r2SCAN predicts that iron at the silicon position (Fe<sub>Si</sub>) in α-trisilicon tetranitride (substitutional on Wyckoff letter c (multiplicity 6), nitrogen coordination number 4, mean neighbour distance 1.74 Å) (remark: this charge state isn't settled) has a closest iron–nitrogen distance, charge state +1 of 1.78 Å and an iron displacement from the lattice site in the +1 charge state of 0.09 Å. HISS predicts that one added water molecule (whole or as two hydroxyls) in amorphous In-Ga-Zn oxide (In:Ga:Zn = 1:2:1) (at a site beside a void where it rests at charge 0 as two hydroxyls, with O bonded to In at 2.12 Å, In at 2.13 Å, and O bonded to Ga at 1.92 Å, Ga at 1.99 Å) (remark: a learned potential made the glass; not checked against measurements, and a related check on crystals missed; one site in one model; includes a lasting rearrangement of the glass) has a reaction energy for dissociation of the molecule into two hydroxyls of -0.67 eV. rev-vdW-DF2 gives the reaction Co(acac)* → Co(CH3C(O)CHC(CH2)O)* + H* on Al/Co-terminated CoAl(110) (acac: acetylacetonate) (remark: this method puts whole depositions too far uphill; the program warned about an electronic state) a reaction energy with each species adsorbed separately of -0.31 eV. optB86b-vdW on r2SCAN geometries predicts that silver diffusing by the vacancy mechanism in moly disilicide (space group No. 139) (substitutional on the Mo site, paired with a Mo vacancy, chemical potentials limited by the elemental phases or spontaneous vacancy formation, competing compounds neglected) (remark: the same calculation in r2SCAN missed its lab check; may not be converged with the cell's size; an upper bound; diffusion in real samples may be far faster) has a Q with thermal equilibrium vacancies (Mo-rich limit) of 9.37 eV and a Q with thermal equilibrium vacancies (Si-rich limit) of 7.99 eV. r2SCAN+rVV10 gives the Rh(111)/double-layer graphene coincidence interface containing Si (one solute in every 0.81 nm², 13:16 surface cells coincident, 13.9° twist, graphene lattice strained by -1.6% and -1.6%) (remark: not checked against measurements; an idealized interface, with no sites tried inside the graphene; the host has moments that may be an artifact) a free-surface segregation energy from a substitutional site in bulk Rh (negative if bound) (solute on the graphene fracture surface) of 5.66 eV. ωB97M-V//PBE0-D3(BJ) predicts that the gas-phase reaction BiH2(NEtMe) → BiH + HNEtMe (remark: not checked against measurements; spin-orbit coupling is treated only roughly) has a 298 K reaction enthalpy of -24.7 kJ mol⁻¹, a Gibbs free energy of reaction at 298 K and 1 bar of -67 kJ mol⁻¹, a Gibbs free energy of reaction at 500 K and 1 bar of -95 kJ mol⁻¹ and a Gibbs free energy of reaction at 700 K and 1 bar of -123 kJ mol⁻¹. vdW-DF2 gives the NO adsorption complex on clean Pt(111) (undissociated, 0.94 molecules/nm²) (remark: the same calculation in r2SCAN+rVV10 missed its lab check) an energy of adsorption, negative when adsorption is favorable of -1.47 eV. B2GP-PLYP-D3(BJ)//ωB97X-D3(BJ) gives the gas-phase dissociative ionization e⁻ + RuBr(CO)4 → Ru(CO)4 + Br⁺ + 2 e⁻ (remark: not checked against measurements) a minimum energy thermochemically required for the reaction at 0 K of 13.88 eV.